DFT results

Si₀.₅Ge₀.₅(100)-(2×1):H (one H per dimer atom), etch step (*Si)SiF3 + HF(g) + H2O(g) → *SiH + H2O(g) + SiF4(g) (HF breaking the last Si-Si back bond, with H2O as the proton's relay; once the site has reacted with 2 HF), reactant geometry at the Si center: r(Si-F) = 1.58, 1.59, 1.59 Å, r(Si-Si) = 2.33 Å, the 2.33 Å bond dissociates, in-plane cell area 1.22 nm² / HSE06-D3(BJ)//r²SCAN+rVV10 (remark: not checked against measurements; one random arrangement of the alloy) / E(slab with both reactants co-adsorbed) − E(slab) − ΣE(isolated molecules) -0.70 eV
Si(100)-(2×1), with one NH2 and one H on each dimer, and every NH2 on the same side of the row, etch step (*Si)2(*SiH)Si(NH2) + HF(g) + H2O(g) → (*Si)(*SiH)SiF(NH2) + *SiH + H2O(g) (HF breaking the Si-Si back bond, with H2O as the proton's relay), 1.18 nm² cell / rev-vdW-DF2//r²SCAN+rVV10 (remark: not checked against measurements) / E(slab with both reactants co-adsorbed) − E(slab) − ΣE(isolated molecules) -1.26 eV / ΣE(isolated products) − ΣE(isolated reactants) -0.65 eV / ΔE_rxn (separated reactants → separated products, best site found) -0.81 eV / reaction energy from separated reactants to adsorbed products -0.97 eV